Simulation summary

Q: What does r2SCAN meta-GGA give for LaScTa2O8 (Cm) (remark: doubtful: it includes the strain energy of another functional's geometry)?
A: The ΔHf is -3.45 eV per atom.